Within rev-vdW-DF2, cyclo[CH(SiCl2)CHCHCHCH] on the Ni termination of δ-Ni2Si(100) (cell axes b < a < c) is found to have a shortest bond from adsorbate Si to surface Ni of 2.24 Å, a shortest bond from adsorbate Si to surface Si of 2.92 Å, a shortest bond from adsorbate Cl to surface Ni of 2.30 Å, a shortest bond from adsorbate C to surface Ni of 2.06 Å, a longest Cl-Si bond length within the adsorbate of 2.23 Å and a Si-C bond length within the adsorbate of 1.91 Å.